Computed values

PBEsol on r2SCAN+rVV10 geometries predicts that the IrO<sub>2</sub>/o-Hf<sub>0.5</sub>Zr<sub>0.5</sub>O<sub>2</sub>/IrO<sub>2</sub> stack in short circuit ((001)-oriented Pca2_1 film, O-terminated (100) electrodes) (8 cation planes thick, ordered alloy, rutile IrO2 strained to fit the film, abrupt single-domain model, polarization counted from cubic fluorite, with 1 O removed for each outermost cation at its top interface, polarized toward the top interface) (remark: not checked against measurements; some inner layers became tetragonal or distorted; an electrode reconstructed) has an electric field in the film perpendicular to the interfaces (positive in the polarisation direction) of -9.8 MV/cm.

r2SCAN meta-GGA gives an O atom (bonded to 3 In and 1 Ga; 3.89 Å from the defect) at interstitial H (charge +1; as a hydroxyl; nearest metals In at 2.5 Å, In at 2.7 Å, In at 2.9 Å, In at 3.0 Å and In at 3.1 Å) in amorphous oxide of In and Ga in the atomic ratio 3:1 (remark: such values missed their lab check; a learned potential made the glass) an oxygen-17 quadrupolar coupling C_Q of 4.73 MHz and an electric field gradient asymmetry parameter of 0.10.

LC-ωPBE-D3(BJ)/SMD//B3LYP-D4 predicts that the aqueous cleavage of the Si-H bond of Si(GeH3)3-H (a cluster model of SiGe) by HF with H3O⁺ (3 further explicit waters, etchant at 1 mol/L, its parts already together, direct path with no adduct) (remark: this method missed its lab check) has a Δ‡G at 25 °C (greatest increase from the reactants or any preceding local minimum) of 111.8 kJ/mol and a common logarithm of the transition-state theory (TST) rate per bond per second with 1 molar pre-associated etchant at 25 °C of -6.8.

r2SCAN meta-GGA gives substitutional niobium on the zirconium site adjacent to substitutional nitrogen on the oxygen site (Nb<sub>Zr</sub>–N<sub>O</sub>) in baddeleyite (ZrO<sub>2</sub>) (lowest formation energy configuration for each q) (remark: its two charges lie on unlike sites or axes; not checked against measurements) a (1-/0) level relative to the valence band maximum of 3.65 eV, a shift per unit pressure of the (0/-1) defect level measured from the valence band edge, E<sub>T</sub> − E<sub>V</sub> of 25 meV/GPa and a pressure coefficient of E<sub>C</sub> − ε(0/-1) of -24 meV/GPa.

DFT (PBEsol) predicts that migration of the platinum interstitial in α-Al<sub>2</sub>O<sub>3</sub> (path: the lowest for long-range travel, charge +2) (remark: a change of spin could lower the barrier; a rival form or path lies close; the supercell may bias an open shell's anisotropy; not checked against measurements) has a strain derivative of the migration barrier for biaxial strain in the (001) plane (tensile positive) of 11 meV/%, a lowest (signed) strain coefficient of the migration energy among orientations, under uniaxial tension along [100] of -45 meV/% and a (∂E<sub>m</sub>/∂ε)_max over orientations, uniaxial stress along [100], tension positive of 56 meV/%.

ωB97X-D3(BJ) predicts that the gas-phase abstraction Ru(C6H6)(chd) + Br → Ru(cyclo[CH2CHCHCHCHCH])(C6H6) + HBr (chd: 1,3-cyclohexadiene) has a Hirshfeld partial charge on the Ru atom of the first product of 0.29 e, a Br-H bond length in the second product (bond formed by the reaction) of 1.42 angstrom, a MBO(Br–H) for the new bond in the second product of 0.99 and a partial atomic charge of bromine in the second product (Hirshfeld method) of -0.10 e.

DFT (PBEsol) gives polar orthorhombic (Pca21) ZrO2 with uncompensated vacancies on 1.56% of the O sites ((001) film at +2% biaxial strain, Zr32O63 cell, uniform polarization reversal with oxygen crossing the cation planes, through Pbcm) (remark: not checked against measurements) a ferroelectric switching barrier of 124.4 meV per formula unit, an energy of the switched state relative to the initial state, with the dopant sites unchanged of 0.0 meV per formula unit and a spontaneous polarisation along c, taken as half the switched charge of 67.8 μC/cm².

DD-PBE0 on HSE06 geometries gives Na on Al's site in wurtzite AlN (space group P63mc) (charge +2, spin 1, about C3v symmetry, nucleus: Al with 4 N at 1.87 to 1.91 Å, 3.25 Å from the atom with the most spin, mean of 3 alike) (remark: the ground state is unsure; may be spin-contaminated) a ²⁷Al quadrupolar coupling constant of 5.69 MHz and a net spin within the atom's Voronoi cell of 0.002 electrons.

ωB97M-V/SMD//B3LYP-D4 with no outer waters predicts that the [In(C<sub>2</sub>H<sub>3</sub>N<sub>3</sub>)<sub>2</sub>(OH)(H<sub>2</sub>O)<sub>3</sub>]2+ cation in aqueous media (octahedral, singlet, ligand bound by 2 ring N, protonated at ring N ×2; ligand, in any protonation state: 1,2,4-triazole) has a ligand ring N–In Wiberg bond order of 0.37, a Wiberg bond order of the In–hydroxide bond of 0.59 and an In–O(water) Wiberg bond order of 0.27.

r2SCAN meta-GGA predicts that an O atom (bonded to 2 Ga and 1 Zn; 2.71 Å from the defect) at an O vacancy holding one H (charge +1; as H on metal; the missing O was bonded to 3 Ga and 1 Zn; nearest metals Ga at 1.8 Å, Ga at 2.0 Å, Ga at 2.4 Å, Zn at 2.6 Å and Ga at 3.6 Å) in amorphous indium gallium zinc oxide with an atomic ratio of In:Ga:Zn = 1:4:1 (remark: not checked against measurements; a learned potential made the glass; without the cell's charged background, about 0.2 eV higher per unit of positive charge; with the core hole its sign may differ) has an initial-state O 1s core-level binding energy shift relative to the O average in the defect-free film of -0.57 eV and an O 1s BE shift (initial state only, same atom, defective minus pristine) of 0.25 eV.

r2SCAN with HSE06 band edges + a hydrogenic model with r2SCAN's band mass gives interstitial Ag in Zn2SnO4 (space group P4122) (in the growth that favours it most, with chemical potentials relative to the elements of 0 eV for Ag) (remark: a lower state may be missing; not checked against measurements) a defect formation energy of the 0 charge state for E<sub>F</sub> at the valence band edge of 4.07 eV.

rev-vdW-DF2 gives the dissociation step *Ir(CH<sub>2</sub>CHCH<sub>2</sub>)<sub>3</sub> → *Ir(CH<sub>2</sub>CHCH<sub>2</sub>)<sub>2</sub> + *CH<sub>2</sub>CHCH<sub>2</sub> on O/Ir(211) with 7.7 O atoms per nm² already on the surface (surface cell area 1.82 nm²) an Ir-C separation at the saddle point for the dissociating bond of 2.99 angstrom, an absolute value of the transition-state imaginary frequency, frozen slab of 161 cm⁻¹, a q<sub>Bader</sub>(ads) at the TS of 0.22 e and a zero-point energy correction to the forward activation energy of -0.08 eV.

PBEsol on r2SCAN geometries gives zinc diffusing by the vacancy mechanism in hexagonal TaN (space group P-6m2) (N-site substitutional–vacancy pair, vacancy also on the N site) (remark: not checked against measurements; activation energies built on it missed their lab check) a migration barrier within the (001) plane of 3.30 eV, an upper bound on the barrier to 3D long-range migration, E<sub>m</sub> of 5.73 eV and a highest transition-state energy among the impurity hops, referenced to the ground-state impurity–vacancy complex of 1.12 eV.

HSE06 hybrid DFT gives near-interfacial V_O defect with one H atom added, a-HfO<sub>2</sub> on a-SiO<sub>2</sub> (z = 1.5 Å into amorphous SiO<sub>2</sub>, with z = 0 at interface 1) (remark: one site in one model; a metastable level; this method missed its lab check) a defect level (+1/0) above E<sub>V</sub> of a-HfO<sub>2</sub> of 4.81 eV.

PW6B95-D3(BJ)//ωB97X-D3(BJ) gives the gas-phase formation of PtH<sub>2</sub>(CO)<sub>2</sub> and CH<sub>4</sub> from PtH(CH<sub>3</sub>)(CO)<sub>2</sub> and H<sub>2</sub> by protonolysis (remark: the same calculation in ωB97M-V missed its lab check on transition metals' reaction enthalpies) an enthalpy change from reactants to products at 298 K of -66.6 kJ/mol.

r2SCAN+rVV10 predicts that bixbyite Y<sub>2</sub>O<sub>3</sub>(111) − 9.3 O/nm² + 9.3 S/nm² (exchange on the bare surface) (1.94 nm² surface cell) (remark: a rebuilt layer, which a real surface needn't reach) has an E<sub>vac</sub>(modified) − E<sub>vac</sub>(unmodified), each relative to the potential deep in the slab of 1.55 eV.

HSE06 ΔSCF on r2SCAN geometries predicts that a Zn atom (neighbours O at 1.90, 1.97, 1.98 and 2.00 Å; nearest metal Zn at 2.68 Å) in amorphous indium gallium zinc oxide with an atomic ratio of In:Ga:Zn = 5:1:3 (defect-free quenched configuration #6) (remark: not checked against measurements; a learned potential made the glass) has a Zn 2p XPS binding energy shift vs. the mean over Zn atoms in the defect-free film of -0.02 eV.

PBEsol on rescaled r2SCAN geometries gives Ar trapped at a vacancy of Hf in cubic HfN (space group Fm-3m) (Ar with 6 N and 12 Hf neighbors) (remark: not checked against measurements; the small cell strains the interstitial, raising its energy) a binding energy of interstitial argon to the vacancy excluding ZPE (positive for attraction) of 8.06 eV and an Ar–vacancy binding energy (relative to interstitial Ar, positive for attraction, with r2SCAN ZPE correction) of 8.07 eV.

LAK on r2SCAN geometries predicts that an O atom (bonded to 4 Zn; 3.85 Å from the defect) at interstitial H (charge -1; as H on metal; nearest metals Zn at 1.8 Å, In at 2.0 Å, Zn at 2.8 Å, Zn at 3.0 Å and In at 3.0 Å) in amorphous oxide of In and Zn in the atomic ratio 1:2 (remark: such values missed their lab check; a learned potential made the glass; usually not the lowest form at this charge; the sign means little, as η is near 1) has an oxygen-17 quadrupolar coupling C_Q of 1.88 MHz.

PBEsol on HSE06 geometries gives a Si vacancy (charge -1; spin moment 1 μB; 7.6 Å into the Si from the interface; nearest its centre are Si at 1.8 Å, Si at 2.0 Å and Si at 2.1 Å) in a stack of SiO<sub>2</sub> on Si(001) under 1.5% biaxial tensile strain (remark: atoms' shifts narrowly missed their lab check; one small model of the interface) a mean initial-state Si 2p core-electron binding energy shift (ΔCEBE) induced by the defect on 2 atoms lying 3.7 Å from its centre of -0.29 eV, a defect-induced initial-state Si 2p binding-energy shift averaged over 2 atoms 3.8 Å from the defect center (lower-valued of 2 site types at that distance) of -0.32 eV, an initial-state contribution to the defect-induced Si 2p binding-energy shift ΔE<sub>B</sub>, averaged over 2 atoms 3.8 Å from the defect center (algebraically higher of 2 distinct shifts at that distance) of -0.26 eV, a defect-induced initial-state Si 2p binding-energy shift averaged over 2 atoms 3.9 Å from the defect center (lower-valued of 2 site types at that distance) of -0.47 eV, an initial-state Si 2p core-electron binding energy shift (ΔCEBE) induced by the defect on one atom lying 3.9 Å from its centre, the higher in value of 2 classes at that radius of -0.43 eV and a defect-induced initial-state Si 2p core-level shift for one atom 4.0 Å from the defect center of -0.33 eV.

ωB97M-V without VV10//ωB97X-D3(BJ) gives gaseous ScCl3(NMe3) (name: trichloro(trimethylamine)scandium) an electric dipole moment of 6.22 D.

r2SCAN+rVV10 predicts that the etch step (*Ge)GeHCl2 + H2O(g) → *GeH + GeHCl2(OH)(g) (H2O breaking the last Ge-Ge back bond) on slab of Ge(111) whose top-layer atoms are each capped with one H (1.25 nm² surface cell) has a length of the newly formed Ge–H bond in the product of 1.54 angstrom.

DFT (PBEsol) gives Mg and Sn co-doped wurtzite GaN (16.7% and 16.7% of cation sites, respectively) (cell and ions relaxed to zero stress, one Ga<sub>32</sub>Mg<sub>8</sub>Sn<sub>8</sub>N<sub>48</sub> SQS cell, single ferroelectric domain) (remark: not checked against measurements) a piezoelectric constant e<sub>33</sub> of 1.05 C/m², a piezoelectric constant e<sub>31</sub> of -0.50 C/m², a piezoelectric constant e<sub>15</sub> of -0.34 C/m² and a substrate-clamped piezoelectric coefficient (e<sub>31</sub>,f) of -0.82 C/m².

ωB97X-D3(BJ) predicts that the transition state for the gas-phase abstraction reaction Si(CH<sub>3</sub>)<sub>4</sub> + CF<sub>3</sub> → Si(CH<sub>2</sub>)(CH<sub>3</sub>)<sub>3</sub> + CHF<sub>3</sub> (on the doublet surface) has a bond-breaking C···H distance of 1.30 angstrom, a breaking-bond C-H MBO of 0.59, a r_C–H (forming bond) of 1.40 angstrom and a Mayer bond order of the incipient C···H bond of 0.45.

PBEsol + defect scattering theory predicts that a vacant copper site adjacent to an interstitial oxygen atom (Va<sub>Cu</sub>–O<sub>i</sub>) in orthorhombic AlCu<sub>3</sub> (space group Pmmn) (vacancy at the Cu 2b Wyckoff site, a axis shorter than b axis) (remark: not checked against measurements) has an average residual resistivity per at.% over crystal directions, dilute limit of 12.4 μΩ cm per at.%.

r2SCAN+rVV10 gives the reaction Si-O + H2O → Si-OH + H-O of one molecule with one Si-O bond in TiSi<sub>2</sub>O<sub>6</sub> in the amorphous state (one 1.66 Å Si–O bond chosen for a low transition state, attacked Si bonded to 4 O, leaving O bonded to 1 Si and 1 Ti at 142° to the bond, at the transition state) (remark: a learned potential made the glass; other bonds change too) a Bader atomic charge Q of the attacked silicon centre of 3.25 e, a Bader charge q(O) of the leaving atom of -1.07 e, a Bader charge on the O atom of the molecule of -1.46 e and a QTAIM charge of the transferred H atom of 0.72 e.

r2SCAN meta-GGA gives an O atom (bonded to 1 In and 3 Zn; 2.32 Å from the defect) at an O vacancy with one H 2.7 Å away (charge -1; as H on metal; the missing O was bonded to 1 In and 3 Zn; the metals nearest to the vacant site are In at 1.4 Å, Zn at 2.2 Å, Zn at 2.4 Å, Zn at 3.0 Å and In at 3.2 Å) in InGaZnO<sub>4</sub> in the amorphous state (remark: not checked against measurements; a learned potential made the glass; metals trap two of the electrons, and in HSE06 such forms are almost never as stable as charge +1; includes a lasting rearrangement of the glass; without the cell's charged background, about 0.2 eV higher per unit of positive charge; with the core hole its sign may differ) an initial-state O 1s core-level binding energy shift relative to the O average in the defect-free film of -0.75 eV and an O 1s BE shift (initial state only, same atom, defective minus pristine) of -0.67 eV.

LAK on r2SCAN geometries predicts that an O atom (bonded to 3 Ga and 1 Zn; 3.76 Å from the defect) at interstitial H (charge -1; as a hydroxyl; nearest metals Zn at 2.2 Å, Ga at 2.2 Å, In at 2.7 Å, Zn at 2.8 Å and Ga at 3.1 Å) in amorphous In-Ga-Zn oxide (In:Ga:Zn = 1:2:1) (remark: such values missed their lab check; a learned potential made the glass; metals trap two of the electrons, and in HSE06 such forms are almost never as stable as charge +1) has an oxygen-17 quadrupolar coupling C_Q of 3.38 MHz.

RPBE predicts that an adsorbed Bi monomer on clean NiSi(010) (Miller indices referred to the Pnma cell with shortest edge b) (remark: the same calculation in r2SCAN+rVV10 missed its lab check on metal adatoms; the thin slab distorts; the surface is metastable, as it has a lower form) has a ΔE<sub>ads</sub> from the free atom (negative = exothermic) of -2.943 eV.

r2SCAN+rVV10 gives one Ne atom on free-standing monolayer 1H-MoS2 with two neighbouring S vacancies in the upper face (in its physisorption well on the upper side) a signed height above the sheet's mid-plane of 3.62 angstrom, an in-plane distance from the defect centre of 1.70 angstrom, a Bader charge on Ne of -0.02 e, a shortest guest–sheet Ne–Mo distance of 3.95 angstrom, a shortest guest–sheet Ne–S distance of 3.57 angstrom and a maximal single-atom displacement in the host sheet of 0.00 angstrom.

r2SCAN+rVV10 gives the removal of one surface atom as NbH(g) on bare NbN(100) following hydrogen adsorption, 7.7 × 10¹⁴ cm⁻² H added (0.78 nm² surface cell) (remark: not checked against measurements; a rebuilt layer, which a real surface needn't reach; an upper bound) a removal energy at the easiest site found, with any ligands taken from the surface of 8.47 eV.

r2SCAN meta-GGA gives Ta replacing Al at the Σ5 (310) symmetric tilt boundary about [001] in the θ phase CuAl<sub>2</sub> (Al substitutional site, 1.6 Å off the boundary plane, 1 solute/0.91 nm²) (remark: not checked against measurements) a solute binding energy relative to a substitutional site in bulk CuAl<sub>2</sub>, negative if bound of 0.08 eV.